Simulation summary

Crystal & System & Functional & Remark & κ$_{lat}$(300 K) at a defect concentration of 1×10¹⁷ cm⁻³ [W/m-K] & Phonon heat conductivity for 1 × 10¹⁸ defects per cubic centimetre at room temperature [W/m-K] & Phononic thermal conductivity at room temperature with 1 × 10¹⁹ defects per cubic centimetre [W/m-K] & Lattice heat conductivity for 1 × 10²⁰ defects per cubic centimetre at room temperature [W/m-K] & Lattice thermal conductivity at room temperature for a defect concentration of 1 × 10²¹ cm⁻³ [W/m-K] \\
\hline
β-SiC & silicon-site chromium (CrSi), charge-neutral, N↑ − N↓ = 2 & r2SCAN + T-matrix and Boltzmann transport & this method missed its lab check; leaves out scattering by the defect's spin or reorientation; may not be converged in the phonon mesh & 504 & 495 & 438 & 287 & 143 \\